DFT results

* Ba3CaTe4 (Cmmm): r2SCAN+rVV10 shifted to the HSE06 gap refractive index for 589 nm light polarised parallel to the a-axis 2.59, refractive index along the b axis at 589 nm 2.58, refractive index nc at 589 nm 2.58
* Fe₂V₃O₈ (#36): r2SCAN+U shifted to the HSE06 gap refractive index for 589 nm light polarised parallel to the a-axis 2.67, refractive index along the b axis at 589 nm 3.28, refractive index nc at 589 nm 2.46
* WBr₃Cl (#2): r2SCAN+U+rVV10 shifted to the HSE06 gap n (λ = 589 nm, E at 36° to b) 2.18, refractive index at 589 nm in a direction 20° from the a axis 2.56, refractive index n for 589 nm light polarised at 24° to the c axis 2.94
* RbPuBr₆ (#12): r2SCAN+rVV10 shifted to the HSE06 gap refractive index n for 589 nm light polarised at 36° to the c axis 2.43, refractive index along the b axis at 589 nm 2.39, refractive index at 589 nm in a direction 51° from the a axis 2.50
* Ca6Rh5O15 (R32): r2SCAN shifted to the HSE06 gap RI at 589 nm (polarization ⊥ c) 2.07, refractive index nc at 589 nm 1.31
* Ba₇Zr(BO₃)₆ (#148): r2SCAN shifted to the HSE06 gap RI at 589 nm (polarization ⊥ c) 1.76, refractive index nc at 589 nm 1.77
* RbCdNiCl6 (C2): r2SCAN+U+rVV10 shifted to the HSE06 gap refractive index at 589 nm in a direction 25° from the a axis 1.56, refractive index along the b axis at 589 nm 1.99, refractive index n for 589 nm light polarised at 22° to the c axis 1.76
* barium molybdate(VI) (#11): r2SCAN shifted to the HSE06 gap refractive index along the b axis at 589 nm 1.92, refractive index at 589 nm in a direction 24° from the a axis 1.95, refractive index n for 589 nm light polarised at 15° to the c axis 2.01